ordered Mg₀.₅Hg₀.₅S, film with its surfaces parallel to the (010) planes, about 9 Å thick (on the ordered crystal's own axes), with Zn for the outermost Hg / HSE06 / computed band gap 2.9 eV